Relaxed structures from a DFT study of these cases:
- tricarbonyl(trimethylenemethane)ruthenium adsorbed on bare NiAl(110)
- the reaction Ru(tmm)(CO)3 → Ru(CO)3* + tmm* (Ru(tmm)(CO)3 = tricarbonyl(trimethylenemethane)ruthenium) on bare NiAl(110)
- the reaction Ru(tmm)(CO)3 → C7H5O3Ru* + H* (by C-H scission; Ru(tmm)(CO)3 = tricarbonyl(trimethylenemethane)ruthenium) on bare NiAl(110)
- the reaction Ru(tmm)(CO)3 → Ru(tmm)(CO)2* + CO* (Ru(tmm)(CO)3 = tricarbonyl(trimethylenemethane)ruthenium) on bare NiAl(110)

They can include metastable forms and reference structures, such as a clean host or a free molecule. Learned potentials proposed many of the starting structures, and made any amorphous part.

A slab (Al32C7H6Ni32O3Ru), relaxed in r2SCAN+rVV10 with the first 32 atoms held:
81
Lattice="11.4299 0 0 -5.7149 8.0822 0 0 0 27.5" pbc="T T F"
Al 1.429 0 6
Al 4.286 0 6
Al 7.144 0 6
Al 10.001 0 6
Ni 0 2.021 6
Ni 2.858 2.021 6
Ni 5.715 2.021 6
Ni 8.572 2.021 6
Al -1.429 4.041 6
Al 1.429 4.041 6
Al 4.286 4.041 6
Al 7.144 4.041 6
Ni -2.858 6.062 6
Ni 0 6.062 6
Ni 2.858 6.062 6
Ni 5.715 6.062 6
Ni 0 0 8.021
Ni 2.858 0 8.021
Ni 5.715 0 8.021
Ni 8.572 0 8.021
Al -1.429 2.021 8.021
Al 1.429 2.021 8.021
Al 4.286 2.021 8.021
Al 7.144 2.021 8.021
Ni -2.858 4.041 8.021
Ni 0 4.041 8.021
Ni 2.858 4.041 8.021
Ni 5.715 4.041 8.021
Al -4.286 6.062 8.021
Al -1.429 6.062 8.021
Al 1.429 6.062 8.021
Al 4.286 6.062 8.021
Al 1.455 0.004 10.035
Ni 0.008 2.015 10
Ni 2.861 2.027 10.02
Ni 8.565 2.016 10.007
Al -1.451 4.042 10.046
Al 1.415 4.037 10.031
Ni 2.841 6.02 10.034
Ni 5.711 6.044 10.023
Ni -2.824 6.075 10.042
Ni -0.011 6.06 10.001
Al 1.431 8.068 10.005
Al 4.278 8.068 9.983
Al 4.28 0.015 10.051
Ni 5.725 2.052 10.123
Al 4.282 4.037 10.068
Al 7.154 4.049 10.063
Ni -0.034 4.048 11.929
Ni 2.886 8.046 11.902
Ni 0.048 8.074 11.901
Ni 5.663 8.072 11.875
Al -1.407 1.996 12.045
Ni -2.833 4.043 12.043
Ni 2.775 4.034 11.992
Al -4.264 6.148 12.03
Ni 2.877 0.038 12.05
Al 7.23 1.949 12.094
Al 1.384 2.01 12.066
Al 4.306 2.038 12.142
Ni 5.7 4.169 12.054
Al -1.404 6.077 12.145
Al 1.411 6.069 12.14
Al 4.26 6.082 12.098
C 7.414 3.057 13.876
C 5.979 3.409 14
H 8.082 3.927 14.029
C 5.618 4.782 14.023
Ru 2.776 2.108 14.2
H 5.553 1.351 14.352
H 4.636 5.033 14.414
H 6.382 5.488 14.351
C 5.062 2.32 14.489
H 7.747 2.255 14.54
C 0.956 1.87 14.688
C 3.145 0.422 15.04
C 2.68 3.77 15.146
O -0.072 1.731 15.183
H 4.966 2.458 15.57
O -2.335 7.546 15.627
O 2.575 4.709 15.8

A slab (Al32C7H6Ni32O3Ru), relaxed in r2SCAN+rVV10 with the first 32 atoms held:
81
Lattice="11.4299 0 0 -5.7149 8.0822 0 0 0 27.5" pbc="T T F"
Al 1.429 0 6
Al 4.286 0 6
Al 7.144 0 6
Al 10.001 0 6
Ni 0 2.021 6
Ni 2.858 2.021 6
Ni 5.715 2.021 6
Ni 8.572 2.021 6
Al -1.429 4.041 6
Al 1.429 4.041 6
Al 4.286 4.041 6
Al 7.144 4.041 6
Ni -2.858 6.062 6
Ni 0 6.062 6
Ni 2.858 6.062 6
Ni 5.715 6.062 6
Ni 0 0 8.021
Ni 2.858 0 8.021
Ni 5.715 0 8.021
Ni 8.572 0 8.021
Al -1.429 2.021 8.021
Al 1.429 2.021 8.021
Al 4.286 2.021 8.021
Al 7.144 2.021 8.021
Ni -2.858 4.041 8.021
Ni 0 4.041 8.021
Ni 2.858 4.041 8.021
Ni 5.715 4.041 8.021
Al -4.286 6.062 8.021
Al -1.429 6.062 8.021
Al 1.429 6.062 8.021
Al 4.286 6.062 8.021
Al 1.434 0.005 10.001
Ni 0.002 2.03 10.019
Ni 2.856 2.014 9.992
Ni 5.699 2.002 10.042
Al -1.435 4.038 10.023
Al 7.143 4.025 9.999
Al 1.432 4.059 9.994
Al 4.281 4.068 10.006
Ni 5.749 6.048 9.976
Ni -2.86 6.074 10.016
Al -1.421 8.081 10.038
Al 4.309 8.08 10.022
Al 7.118 0.01 10.119
Ni 8.575 1.995 10.113
Ni -0.003 6.089 10.066
Ni 2.81 6.114 10.105
Ni 0.088 0.006 11.904
Ni 5.748 4.039 11.911
Ni 8.505 3.992 11.911
Ni 0.064 4.084 11.9
Ni 2.82 4.115 11.897
Ni 2.85 -0.001 11.993
Al 4.224 2.183 12.047
Ni 8.804 0.027 12.053
Al 7.062 1.952 12.141
Al 1.449 2.068 12.1
Al -1.485 5.915 12.091
Al 4.374 6.035 12.056
Al 7.143 6.039 12.136
Al -1.309 2.136 12.22
Ni 5.331 0.001 12.289
Al 1.378 6.17 12.265
C 3.909 0.182 13.532
C 9.009 0.753 13.735
O 9.809 1.6 14.136
Ru 1.585 8.021 14.225
H 1.389 4.995 14.502
O 3.672 0.303 14.679
H 3.108 5.56 14.717
C 6.545 1.57 14.782
C 2.053 5.814 14.765
O 6.052 2.451 15.335
H -0.467 6.346 15.355
C 1.618 6.68 15.829
C 0.244 7.04 15.782
H 3.593 7.509 16.153
C 2.529 7.695 16.224
H -0.151 7.764 16.481
H 7.932 0.355 16.948

A slab (Al32C7H6Ni32O3Ru), relaxed in r2SCAN+rVV10 with the first 32 atoms held:
81
Lattice="11.4299 0 0 -5.7149 8.0822 0 0 0 27.5" pbc="T T F"
Al 1.429 0 6
Al 4.286 0 6
Al 7.144 0 6
Al 10.001 0 6
Ni 0 2.021 6
Ni 2.858 2.021 6
Ni 5.715 2.021 6
Ni 8.572 2.021 6
Al -1.429 4.041 6
Al 1.429 4.041 6
Al 4.286 4.041 6
Al 7.144 4.041 6
Ni -2.858 6.062 6
Ni 0 6.062 6
Ni 2.858 6.062 6
Ni 5.715 6.062 6
Ni 0 0 8.021
Ni 2.858 0 8.021
Ni 5.715 0 8.021
Ni 8.572 0 8.021
Al -1.429 2.021 8.021
Al 1.429 2.021 8.021
Al 4.286 2.021 8.021
Al 7.144 2.021 8.021
Ni -2.858 4.041 8.021
Ni 0 4.041 8.021
Ni 2.858 4.041 8.021
Ni 5.715 4.041 8.021
Al -4.286 6.062 8.021
Al -1.429 6.062 8.021
Al 1.429 6.062 8.021
Al 4.286 6.062 8.021
Al 1.421 0.015 10.033
Al 4.304 0.021 10.026
Al 7.164 0.007 9.997
Al 9.976 0.006 9.975
Ni -0.019 2.027 9.991
Ni 8.56 2.053 10.028
Al 1.438 4.041 10.029
Al -1.431 4.069 9.967
Ni 2.863 6.042 9.996
Ni 0.014 6.069 9.967
Ni 2.874 2.01 10.071
Al 4.291 4.036 10.08
Al 7.125 4.064 10.083
Ni -2.877 6.105 10.056
Ni 5.713 6.066 10.065
Ni 5.746 2.055 10.175
Ni 5.805 0 11.868
Ni 11.311 0.004 11.86
Ni -2.754 4.108 11.88
Ni -0.068 4.097 11.877
Ni 2.882 8.075 11.899
Ni 2.849 0.065 12
Ni 2.807 4.025 11.996
Al -1.434 2.046 12.076
Al 1.294 2.088 12.053
Ni 5.686 4.157 12.107
Al -1.372 6.12 12.064
Al 1.428 6.07 12.098
Al 4.232 6.083 12.109
Al 4.328 2.036 12.211
Al 7.253 2.035 12.213
Al -4.265 6.055 12.225
C -3.411 7.754 13.711
Ru 2.484 1.684 14.125
O -3.969 6.719 14.104
C 5.606 4.05 14.194
C 4.825 1.648 14.348
C 7.239 2.181 14.312
C 5.886 2.648 14.329
H 5.212 0.628 14.376
H 4.612 4.345 14.512
H 7.994 2.918 14.577
H 6.371 4.697 14.611
H 7.422 1.191 14.717
C 2.304 3.516 14.711
C 0.912 1.346 15.106
H 4.169 1.793 15.253
O 2.064 4.491 15.272
O -0.049 1.147 15.7

A slab (Al32C7H6Ni32O3Ru), relaxed in r2SCAN+rVV10 with the first 32 atoms held:
81
Lattice="11.4299 0 0 -5.7149 8.0822 0 0 0 27.5" pbc="T T F"
Al 1.429 0 6
Al 4.286 0 6
Al 7.144 0 6
Al 10.001 0 6
Ni 0 2.021 6
Ni 2.858 2.021 6
Ni 5.715 2.021 6
Ni 8.572 2.021 6
Al -1.429 4.041 6
Al 1.429 4.041 6
Al 4.286 4.041 6
Al 7.144 4.041 6
Ni -2.858 6.062 6
Ni 0 6.062 6
Ni 2.858 6.062 6
Ni 5.715 6.062 6
Ni 0 0 8.021
Ni 2.858 0 8.021
Ni 5.715 0 8.021
Ni 8.572 0 8.021
Al -1.429 2.021 8.021
Al 1.429 2.021 8.021
Al 4.286 2.021 8.021
Al 7.144 2.021 8.021
Ni -2.858 4.041 8.021
Ni 0 4.041 8.021
Ni 2.858 4.041 8.021
Ni 5.715 4.041 8.021
Al -4.286 6.062 8.021
Al -1.429 6.062 8.021
Al 1.429 6.062 8.021
Al 4.286 6.062 8.021
Al 7.146 0.003 10.004
Ni 5.731 2.027 9.98
Ni 8.576 2.015 9.993
Al 1.431 4.028 10.006
Al 4.275 4.037 10.012
Al -1.427 4.064 10.007
Al 7.142 4.058 10.001
Ni 0.03 6.051 9.982
Ni 2.853 6.07 10.016
Al -1.419 8.079 10.043
Al 4.294 8.08 10.033
Al 1.412 0 10.146
Ni 0 1.995 10.058
Ni 2.825 1.985 10.08
Ni -2.902 6.102 10.103
Ni 5.716 6.089 10.075
Ni 5.806 0.011 11.919
Ni 0.052 4.027 11.92
Ni 2.798 3.974 11.93
Ni -2.894 4.109 11.894
Ni 5.748 4.068 11.903
Al -1.484 2.19 12.041
Ni 2.845 8.074 11.988
Al 4.372 2.109 12.052
Al 7.149 2.069 12.1
Al 4.224 5.92 12.087
Al -1.34 6.018 12.054
Al 1.433 6.034 12.141
Ni 3.149 0.046 12.166
Al 1.38 1.921 12.204
Ni 11.045 0.009 12.272
Al -4.334 6.158 12.267
C 9.622 0.297 13.507
C 3.497 0.343 14.004
Ru -4.165 7.957 14.248
H 6.926 4.923 14.418
O 9.378 0.501 14.641
O 4.422 0.66 14.665
C 0.98 1.571 14.825
H -2.796 5.431 14.79
C -3.842 5.72 14.751
H 5.039 6.339 15.127
O 0.583 2.493 15.391
C 5.74 6.993 15.63
C -4.349 6.565 15.802
C -3.457 7.528 16.33
H 5.313 7.714 16.313
H -2.397 7.318 16.368
H 1.886 0.175 17.039

A slab (Al32C7H6Ni32O3Ru), relaxed in r2SCAN+rVV10 with the first 32 atoms held:
81
Lattice="11.4299 0 0 -5.7149 8.0822 0 0 0 27.5" pbc="T T F"
Al 1.429 0 6
Al 4.286 0 6
Al 7.144 0 6
Al 10.001 0 6
Ni 0 2.021 6
Ni 2.858 2.021 6
Ni 5.715 2.021 6
Ni 8.572 2.021 6
Al -1.429 4.041 6
Al 1.429 4.041 6
Al 4.286 4.041 6
Al 7.144 4.041 6
Ni -2.858 6.062 6
Ni 0 6.062 6
Ni 2.858 6.062 6
Ni 5.715 6.062 6
Ni 0 0 8.021
Ni 2.858 0 8.021
Ni 5.715 0 8.021
Ni 8.572 0 8.021
Al -1.429 2.021 8.021
Al 1.429 2.021 8.021
Al 4.286 2.021 8.021
Al 7.144 2.021 8.021
Ni -2.858 4.041 8.021
Ni 0 4.041 8.021
Ni 2.858 4.041 8.021
Ni 5.715 4.041 8.021
Al -4.286 6.062 8.021
Al -1.429 6.062 8.021
Al 1.429 6.062 8.021
Al 4.286 6.062 8.021
Al 1.416 0.008 10.045
Al 10 0.001 10.001
Ni -0.003 2.024 10.033
Ni 8.589 2.034 9.986
Al 1.429 4.042 10.026
Al 4.301 4.027 10
Al 7.146 4.042 10.011
Al -1.444 4.059 9.998
Ni 2.862 6.062 10.029
Ni 5.701 6.053 9.986
Al 1.441 8.081 10.045
Al 4.285 0.002 10.056
Ni 2.838 2.005 10.087
Ni 5.72 1.977 10.065
Ni -2.875 6.11 10.052
Ni 0.03 6.081 10.078
Ni 8.632 0.005 11.91
Ni 2.908 4.026 11.889
Ni 5.72 4.032 11.91
Ni -2.858 4.058 11.924
Ni -0.053 4.056 11.888
Ni 5.651 8.074 11.907
Ni 5.813 0.014 12.076
Al 9.981 2.04 12.134
Al 4.325 2.052 12.117
Al 7.213 2.06 12.076
Al -1.464 6.033 12.06
Al 4.303 6.041 12.137
Al 7.078 6.02 12.091
Ni -2.964 8.068 12.079
Al 1.346 2.119 12.209
Al 1.512 5.963 12.215
C 2.479 0.733 13.694
C 0.323 7.316 13.677
O 1.687 1.594 14.108
O 1.083 6.444 14.115
Ru 4.282 0.048 14.464
H 5.709 2.672 14.667
H 3.906 2.958 14.86
C 4.746 2.283 14.979
C -1.979 6.406 15.011
O -2.346 5.455 15.537
H 6.758 0.693 15.711
C 4.715 1.337 16.05
C 5.785 0.396 16.082
H 2.552 1.386 16.248
C 3.444 0.789 16.387
H 0.058 7.679 16.812
H 3.397 0.011 17.139

A slab (Al32C7H6Ni32O3Ru), relaxed in r2SCAN+rVV10 with the first 32 atoms held:
81
Lattice="11.4299 0 0 -5.7149 8.0822 0 0 0 27.5" pbc="T T F"
Al 1.429 0 6
Al 4.286 0 6
Al 7.144 0 6
Al 10.001 0 6
Ni 0 2.021 6
Ni 2.858 2.021 6
Ni 5.715 2.021 6
Ni 8.572 2.021 6
Al -1.429 4.041 6
Al 1.429 4.041 6
Al 4.286 4.041 6
Al 7.144 4.041 6
Ni -2.858 6.062 6
Ni 0 6.062 6
Ni 2.858 6.062 6
Ni 5.715 6.062 6
Ni 0 0 8.021
Ni 2.858 0 8.021
Ni 5.715 0 8.021
Ni 8.572 0 8.021
Al -1.429 2.021 8.021
Al 1.429 2.021 8.021
Al 4.286 2.021 8.021
Al 7.144 2.021 8.021
Ni -2.858 4.041 8.021
Ni 0 4.041 8.021
Ni 2.858 4.041 8.021
Ni 5.715 4.041 8.021
Al -4.286 6.062 8.021
Al -1.429 6.062 8.021
Al 1.429 6.062 8.021
Al 4.286 6.062 8.021
Al 1.442 0 10.044
Al 4.285 0.002 10.001
Al 7.131 0.009 10.045
Ni 2.875 2.035 9.985
Ni 5.712 2.025 10.033
Al -1.415 4.027 10
Al 1.431 4.043 10.011
Al 7.144 4.042 10.026
Al 4.271 4.06 9.998
Ni -2.853 6.062 10.028
Ni -0.015 6.054 9.985
Al 10 0.003 10.058
Ni 0.004 1.978 10.067
Ni 8.553 2.005 10.089
Ni 2.84 6.111 10.052
Ni 5.745 6.083 10.078
Ni 2.917 0.006 11.91
Ni -2.808 4.027 11.889
Ni 0.005 4.033 11.909
Ni 2.857 4.06 11.924
Ni 5.663 4.057 11.888
Ni -0.065 8.075 11.907
Ni 0.103 0.017 12.077
Al 4.266 2.041 12.132
Al -1.39 2.051 12.124
Al 1.5 2.063 12.075
Al -1.412 6.042 12.136
Al 1.362 6.02 12.091
Al 4.252 6.035 12.061
Ni 2.746 8.068 12.08
Al 7.06 2.12 12.208
Al -4.203 5.964 12.214
C 8.185 0.731 13.693
C 6.042 7.32 13.675
O 7.392 1.59 14.11
O 6.795 6.446 14.12
Ru 9.997 0.059 14.456
H -0.028 2.699 14.65
H -1.833 2.966 14.848
C -0.986 2.298 14.963
C 3.747 6.417 15.013
O 3.386 5.466 15.545
H 1.043 0.73 15.686
C 10.426 1.354 16.036
C 0.075 0.423 16.064
H 8.264 1.384 16.247
C 9.162 0.796 16.382
H 5.792 7.706 16.795
H 9.127 0.018 17.135

A slab (Al32C7H6Ni32O3Ru), relaxed in r2SCAN+rVV10 with the first 32 atoms held:
81
Lattice="11.4299 0 0 -5.7149 8.0822 0 0 0 27.5" pbc="T T F"
Al 1.429 0 6
Al 4.286 0 6
Al 7.144 0 6
Al 10.001 0 6
Ni 0 2.021 6
Ni 2.858 2.021 6
Ni 5.715 2.021 6
Ni 8.572 2.021 6
Al -1.429 4.041 6
Al 1.429 4.041 6
Al 4.286 4.041 6
Al 7.144 4.041 6
Ni -2.858 6.062 6
Ni 0 6.062 6
Ni 2.858 6.062 6
Ni 5.715 6.062 6
Ni 0 0 8.021
Ni 2.858 0 8.021
Ni 5.715 0 8.021
Ni 8.572 0 8.021
Al -1.429 2.021 8.021
Al 1.429 2.021 8.021
Al 4.286 2.021 8.021
Al 7.144 2.021 8.021
Ni -2.858 4.041 8.021
Ni 0 4.041 8.021
Ni 2.858 4.041 8.021
Ni 5.715 4.041 8.021
Al -4.286 6.062 8.021
Al -1.429 6.062 8.021
Al 1.429 6.062 8.021
Al 4.286 6.062 8.021
Al 7.138 0.019 10.007
Al 10.005 0.014 10.015
Ni 2.864 2.02 9.985
Ni 5.695 2.041 10.034
Ni 8.594 2.046 10.044
Al 1.42 4.044 10.045
Al 4.294 4.047 10.026
Al 7.118 4.044 10.049
Ni -2.846 6.043 10.03
Ni 5.704 6.048 10.038
Ni 2.861 6.071 9.979
Al -4.285 8.078 10.01
Al -1.429 8.077 10.017
Ni -0.015 2.035 10.068
Al -1.402 4.045 10.093
Ni -0.008 6.056 10.057
Ni 0.001 0.031 11.916
Ni 8.576 0.058 11.906
Ni 8.52 4.034 11.943
Ni 2.887 4.055 11.9
Ni -2.848 8.054 11.919
Ni -0.016 8.069 11.923
Al 1.491 1.968 12.069
Al 4.26 1.965 12.093
Al 7.117 2.006 12.066
Ni 5.622 4.071 12.136
Al -4.29 6.097 12.085
Al 1.493 6.154 12.066
Al 4.254 6.157 12.076
Ni 0.241 4.077 12.186
Al -1.449 6.024 12.186
Al -1.434 2.073 12.28
C 5.425 4.212 13.864
C 0.598 4.157 14.072
Ru -1.402 4.085 14.215
H 9.246 1.108 14.414
C 9.976 1.827 14.785
O 1.558 4.183 14.751
C -1.651 5.855 14.776
H 7.505 2.82 14.873
H -0.472 1.399 14.966
O 5.265 4.311 14.998
C 8.237 3.396 15.422
O -1.836 6.833 15.362
C -1.95 2.783 15.749
H 7.841 4.178 16.058
C -0.984 3.615 16.361
H 0.025 3.254 16.507
H -1.313 4.408 17.021

A slab (Al32C7H6Ni32O3Ru), relaxed in r2SCAN+rVV10 with the first 32 atoms held:
81
Lattice="11.4299 0 0 -5.7149 8.0822 0 0 0 27.5" pbc="T T F"
Al 1.429 0 6
Al 4.286 0 6
Al 7.144 0 6
Al 10.001 0 6
Ni 0 2.021 6
Ni 2.858 2.021 6
Ni 5.715 2.021 6
Ni 8.572 2.021 6
Al -1.429 4.041 6
Al 1.429 4.041 6
Al 4.286 4.041 6
Al 7.144 4.041 6
Ni -2.858 6.062 6
Ni 0 6.062 6
Ni 2.858 6.062 6
Ni 5.715 6.062 6
Ni 0 0 8.021
Ni 2.858 0 8.021
Ni 5.715 0 8.021
Ni 8.572 0 8.021
Al -1.429 2.021 8.021
Al 1.429 2.021 8.021
Al 4.286 2.021 8.021
Al 7.144 2.021 8.021
Ni -2.858 4.041 8.021
Ni 0 4.041 8.021
Ni 2.858 4.041 8.021
Ni 5.715 4.041 8.021
Al -4.286 6.062 8.021
Al -1.429 6.062 8.021
Al 1.429 6.062 8.021
Al 4.286 6.062 8.021
Ni 0.003 2.03 9.991
Ni 2.858 2.037 9.993
Ni 5.711 2.031 9.994
Ni 8.572 2.021 9.988
Al 1.435 4.044 10.002
Al 4.28 4.044 10.003
Ni 2.858 6.041 10.01
Al -4.273 8.074 10.049
Al 1.435 8.076 9.986
Al 4.28 8.075 9.985
Al -1.454 4.061 10.079
Al 7.17 4.061 10.08
Ni -0.015 6.056 10.064
Ni 5.731 6.055 10.064
Al -1.441 8.076 10.05
Ni -2.857 6.067 10.291
Ni 5.815 0.012 11.895
Ni 8.572 0.02 11.896
Ni 11.33 0.009 11.895
Ni 0.08 4.045 11.901
Ni 5.636 4.046 11.902
Ni 2.857 4.089 11.946
Ni 2.858 0.094 11.982
Al 1.353 1.99 12.061
Al 4.359 1.993 12.073
Al 7.151 2.01 12.056
Al 9.993 2.008 12.054
Ni 8.575 3.936 12.106
Al 1.471 6.097 12.094
Al 4.244 6.095 12.097
Al -1.352 6.14 12.271
Al 7.07 6.138 12.275
Ru 2.841 2.438 14.04
C 8.586 3.573 14.146
C -2.843 5.001 14.269
C -1.594 5.736 14.298
C 7.341 5.741 14.301
H -1.942 3.08 14.503
H 7.685 3.08 14.508
H -0.731 5.142 14.6
H 6.478 5.153 14.615
H -4.034 6.7 14.811
H -1.639 6.693 14.813
C 1.421 1.573 14.942
C 2.793 4.104 14.944
C 4.279 1.61 14.951
O 0.594 1.05 15.547
O 5.113 1.103 15.561
O 2.757 5.076 15.556

A slab (Al32C7H6Ni32O3Ru), relaxed in r2SCAN+rVV10 with the first 32 atoms held:
81
Lattice="11.4299 0 0 -5.7149 8.0822 0 0 0 27.5" pbc="T T F"
Al 1.429 0 6
Al 4.286 0 6
Al 7.144 0 6
Al 10.001 0 6
Ni 0 2.021 6
Ni 2.858 2.021 6
Ni 5.715 2.021 6
Ni 8.572 2.021 6
Al -1.429 4.041 6
Al 1.429 4.041 6
Al 4.286 4.041 6
Al 7.144 4.041 6
Ni -2.858 6.062 6
Ni 0 6.062 6
Ni 2.858 6.062 6
Ni 5.715 6.062 6
Ni 0 0 8.021
Ni 2.858 0 8.021
Ni 5.715 0 8.021
Ni 8.572 0 8.021
Al -1.429 2.021 8.021
Al 1.429 2.021 8.021
Al 4.286 2.021 8.021
Al 7.144 2.021 8.021
Ni -2.858 4.041 8.021
Ni 0 4.041 8.021
Ni 2.858 4.041 8.021
Ni 5.715 4.041 8.021
Al -4.286 6.062 8.021
Al -1.429 6.062 8.021
Al 1.429 6.062 8.021
Al 4.286 6.062 8.021
Al 1.429 0.035 10.049
Al 4.32 0.019 10.015
Al 7.144 0.006 9.978
Al 1.414 4.007 9.999
Al -1.45 4.054 10.006
Al 7.154 4.071 10.026
Ni 0.025 6.035 9.995
Ni 2.826 6.038 9.991
Al 4.254 8.078 10.015
Ni -0.064 2.004 10.112
Ni 2.908 2.008 10.108
Ni 5.729 2.065 10.057
Ni 8.572 2.064 10.061
Al 4.309 4.052 10.057
Ni -2.85 6.102 10.063
Ni 5.727 6.095 10.057
Ni -0.04 4.035 11.928
Ni 2.784 4.028 11.894
Ni 2.786 8.03 11.898
Ni 0.072 8.062 11.902
Ni 3.033 0 12.028
Al -1.339 6.083 12.037
Ni 5.541 8.035 12.021
Al 7.148 1.949 12.067
Al 1.414 2.025 12.074
Ni -2.87 4.11 12.086
Ni 5.851 4.087 12.067
Al 4.214 5.989 12.06
Al -4.267 6.15 12.094
Al 9.889 2.029 12.225
Al 4.395 2.129 12.248
Al 1.424 6.027 12.158
H -1.405 4.132 12.899
C 7.115 4.606 13.521
C -0.229 0.79 13.665
C 3.079 0.824 13.676
O -1.069 1.596 14.101
O 3.897 1.648 14.114
H 7.293 3.703 14.112
Ru -4.287 7.911 14.176
C 7.122 5.69 14.574
H -2.157 5.932 14.705
H 4.979 5.976 14.707
C -3.11 6.214 15.141
C 5.937 6.244 15.141
C 1.432 0.744 15.85
H -3.082 6.434 16.202
H 5.918 6.464 16.202
O 1.433 1.311 16.841

A slab (Al32C7H6Ni32O3Ru), relaxed in r2SCAN+rVV10 with the first 32 atoms held:
81
Lattice="11.4299 0 0 -5.7149 8.0822 0 0 0 27.5" pbc="T T F"
Al 1.429 0 6
Al 4.286 0 6
Al 7.144 0 6
Al 10.001 0 6
Ni 0 2.021 6
Ni 2.857 2.021 6
Ni 5.715 2.021 6
Ni 8.572 2.021 6
Al -1.429 4.041 6
Al 1.429 4.041 6
Al 4.286 4.041 6
Al 7.144 4.041 6
Ni -2.857 6.062 6
Ni 0 6.062 6
Ni 2.857 6.062 6
Ni 5.715 6.062 6
Ni 0 0 8.021
Ni 2.857 0 8.021
Ni 5.715 0 8.021
Ni 8.572 0 8.021
Al -1.429 2.021 8.021
Al 1.429 2.021 8.021
Al 4.286 2.021 8.021
Al 7.144 2.021 8.021
Ni -2.857 4.041 8.021
Ni 0 4.041 8.021
Ni 2.858 4.041 8.021
Ni 5.715 4.041 8.021
Al -4.286 6.062 8.021
Al -1.429 6.062 8.021
Al 1.429 6.062 8.021
Al 4.286 6.062 8.021
Al 7.147 0.004 10.038
Al 10.006 0.006 9.998
Ni -0.005 2.036 9.984
Ni 2.869 1.995 10.045
Ni 5.676 2.005 10.049
Ni 8.604 2.059 10.032
Al 1.438 4.039 10.01
Al 4.271 4.028 10.01
Al 7.146 4.044 10.036
Ni 5.689 6.043 10
Ni 2.88 6.061 9.987
Al -4.3 8.072 10.019
Al -1.435 4.061 10.06
Ni -2.859 6.043 10.076
Ni 0.003 6.074 10.062
Al -1.417 8.068 10.091
Ni 8.646 0.001 11.906
Ni 2.87 4.005 11.92
Ni 5.638 4 11.906
Ni 0.037 4.065 11.916
Ni 5.653 8.073 11.924
Al 7.169 2.043 11.987
Ni -2.948 8.075 11.952
Al -1.38 2.018 12.106
Al 1.383 2.018 12.071
Ni 8.554 4.042 12.143
Al 1.514 6.008 12.073
Al 7.079 6.087 12.072
Ni 5.957 0.011 12.166
Al 4.286 6.034 12.157
Al -1.438 6.123 12.167
Al 4.241 1.959 12.273
C 8.241 3.983 13.86
C 6.282 0.279 14.043
Ru -1.378 7.925 14.197
H 2.987 2.6 14.44
O 7.192 0.615 14.712
C -1.024 6.168 14.736
H 1.572 0.496 14.784
C 3.813 2.024 14.848
O 8.009 3.943 14.985
H 4.683 2.623 15.106
O -0.731 5.2 15.292
C 2.396 0.093 15.357
C 3.473 0.944 15.744
H -3.538 7.302 15.96
C 4.576 0.307 16.365
H 5.482 0.867 16.558
H -1.315 7.524 16.992

A slab (Al32C7H6Ni32O3Ru), relaxed in r2SCAN+rVV10 with the first 32 atoms held:
81
Lattice="11.4299 0 0 -5.7149 8.0822 0 0 0 27.5" pbc="T T F"
Al 1.429 0 6
Al 4.286 0 6
Al 7.144 0 6
Al 10.001 0 6
Ni 0 2.021 6
Ni 2.858 2.021 6
Ni 5.715 2.021 6
Ni 8.572 2.021 6
Al -1.429 4.041 6
Al 1.429 4.041 6
Al 4.286 4.041 6
Al 7.144 4.041 6
Ni -2.858 6.062 6
Ni 0 6.062 6
Ni 2.858 6.062 6
Ni 5.715 6.062 6
Ni 0 0 8.021
Ni 2.858 0 8.021
Ni 5.715 0 8.021
Ni 8.572 0 8.021
Al -1.429 2.021 8.021
Al 1.429 2.021 8.021
Al 4.286 2.021 8.021
Al 7.144 2.021 8.021
Ni -2.858 4.041 8.021
Ni 0 4.041 8.021
Ni 2.858 4.041 8.021
Ni 5.715 4.041 8.021
Al -4.286 6.062 8.021
Al -1.429 6.062 8.021
Al 1.429 6.062 8.021
Al 4.286 6.062 8.021
Al 7.154 0.004 10.015
Ni -0.032 2.026 10.018
Ni 2.837 2.034 10.03
Ni 5.745 2.048 10.03
Ni 8.58 2.025 10.015
Al -1.433 4.068 9.993
Al 7.165 4.06 10.017
Ni 2.858 6.031 10.032
Ni 5.719 6.027 10.029
Ni -2.843 6.105 10.037
Ni -0.013 6.12 10.033
Al 4.285 8.067 9.984
Al 1.436 0.013 10.066
Al 4.28 0.035 10.093
Al 1.42 4.048 10.057
Al 4.278 4.039 10.09
Ni -2.814 4.074 11.913
Ni -0.096 4.075 11.916
Ni 2.917 8.051 11.892
Ni 5.617 8.068 11.912
Ni 5.83 0.024 12.021
Al 4.38 2.065 12.031
Ni 5.835 4.096 12.033
Al 1.275 2.022 12.086
Al 7.193 2.017 12.099
Al 4.285 6.049 12.091
Al -4.279 6.118 12.073
Al -1.425 6.092 12.104
Al 1.42 6.053 12.069
Ni 2.84 0.07 12.173
Al 9.957 2.03 12.151
Ni 2.78 4.008 12.151
C 6.04 1.035 13.86
Ru 2.879 2.05 14.015
C 5.817 3.516 13.971
C 2.996 0.038 14.162
H 5.704 0.065 14.241
C 2.788 4.055 14.165
H 7.038 1.162 14.315
C 5.174 2.193 14.329
H 6.827 3.528 14.4
H 5.284 4.354 14.421
O 2.736 4.96 14.905
O -2.606 7.234 14.918
C 1.311 1.967 15.126
C 4.441 2.09 15.553
O 0.39 1.915 15.805
H 4.459 1.155 16.102
H 4.341 2.979 16.168
